DFT results

We ran r²SCAN on Y3Al4 (Immm, No. 71) and found that its elongation of the Wulff shape is 1.13, its Wulff shape flatness is 1.07, its Wulff area ratio A_{hkl}/A_total for the dominant form is 45 %, its weighted surface energy of the Wulff shape is 1.145 J/m^2, its formation energy ΔEf for a 5 nm crystallite is -0.282 eV/atom and its Wulff crystal sphericity is 0.92.
We ran r²SCAN on Y4Ga2O (P21/m, No. 11) and found that its elongation of the Wulff shape is 1.07, its Wulff shape flatness is 1.022, its Wulff area ratio A_{hkl}/A_total for the dominant form is 19 %, its weighted surface energy of the Wulff shape is 1.08 J/m^2, its formation energy ΔEf for a 5 nm crystallite is -1.119 eV/atom and its Wulff crystal sphericity is 0.94.
When SbAsS3 (Pnma) is calculated with r²SCAN+rVV10, the elongation of the Wulff shape is 1.28, the Wulff shape flatness is 1.38, the Wulff area ratio A_{hkl}/A_total for the dominant form is 36 %, the weighted surface energy of the Wulff shape is 0.26 J/m^2, the formation energy ΔEf for a 5 nm crystallite is -0.157 eV/atom and the Wulff crystal sphericity is 0.879.
When Zr3AsTe3 (P21/m) is calculated with r²SCAN+rVV10, the elongation of the Wulff shape is 1.44, the Wulff shape flatness is 1.17, the Wulff area ratio A_{hkl}/A_total for the dominant form is 40 %, the weighted surface energy of the Wulff shape is 0.52 J/m^2, the formation energy ΔEf for a 5 nm crystallite is -1.021 eV/atom and the Wulff crystal sphericity is 0.83.
We ran r²SCAN on ZrCd (P4/nmm, No. 129) and found that its elongation of the Wulff shape is 1, its Wulff shape flatness is 1.41, its Wulff area ratio A_{hkl}/A_total for the dominant form is 28 %, its weighted surface energy of the Wulff shape is 1.27 J/m^2, its formation energy ΔEf for a 5 nm crystallite is 0.089 eV/atom and its Wulff crystal sphericity is 0.93.
When Pd5Se (C2/m) is calculated with r²SCAN (remark: with most of the surface rearranged), the elongation of the Wulff shape is 1.09, the Wulff shape flatness is 1.018, the Wulff area ratio A_{hkl}/A_total for the dominant form is 40 %, the weighted surface energy of the Wulff shape is 0.95 J/m^2, the formation energy ΔEf for a 5 nm crystallite is 0.021 eV/atom and the Wulff crystal sphericity is 0.93.
We ran r²SCAN+rVV10 on K2SiAs2 (Ibam) and found that its elongation of the Wulff shape is 1.58, its Wulff shape flatness is 1.16, its Wulff area ratio A_{hkl}/A_total for the dominant form is 31 %, its weighted surface energy of the Wulff shape is 0.374 J/m^2, its formation energy ΔEf for a 5 nm crystallite is -0.492 eV/atom and its Wulff crystal sphericity is 0.89.
When rosiaite-type PbSb2O6 is calculated with r²SCAN, the elongation of the Wulff shape is 1, the Wulff shape flatness is 2.3, the Wulff area ratio A_{hkl}/A_total for the dominant form is 42 %, the weighted surface energy of the Wulff shape is 0.72 J/m^2, the formation energy ΔEf for a 5 nm crystallite is -1.458 eV/atom and the Wulff crystal sphericity is 0.84.